Simulation summary

formula & system & functional & remark & adsorption energy, negative when adsorption is favourable [eV] \\
\hline
α-quartz SiO$_2$(0001) (9.7 geminal silanols per nm²) with adsorbed OH & non-dissociative adsorption, θ = 0.70 nm⁻² & r²SCAN+rVV10 & this method missed its lab check & -0.41 \\